DFT results

[DFT-LDA] α-PbO2-type TiO2 with 1 Zn for Ti and 2 Ta for Ti in 16 formula units, lowest arrangement found, stress-free (remark: the same calculation in r2SCAN+rVV10 missed its lab check; the rutile cell can't hold a distortion that may lower it; these methods wrongly put other TiO2 phases below rutile; the α-PbO2-type cell's phonons weren't tested): energy difference ΔE relative to the rutile structure = -28.5 meV per formula unit
[DFT-LDA] substitutionally doped TiO2 (α-PbO2 prototype, 8 formula units) with Al occupying 2 of the Ti sites and Cl occupying 2 of the O sites, lowest-energy config. found, stress σ = 0 (remark: the same calculation in r2SCAN+rVV10 missed its lab check; the α-PbO2-type cell is partly reconstructed; these methods wrongly put other TiO2 phases below rutile; the α-PbO2-type cell's phonons weren't tested): energy difference ΔE relative to the rutile structure = 34.6 meV per formula unit
[DFT (PBEsol)] anatase TiO2 with 2 Y for Ti and 1 W for Ti in 16 formula units, lowest arrangement found, stress-free (remark: the same calculation in r2SCAN+rVV10 missed its lab check; the rutile cell can't hold a distortion that may lower it; these methods wrongly put other TiO2 phases below rutile): energy difference ΔE relative to the rutile structure = -46.3 meV per formula unit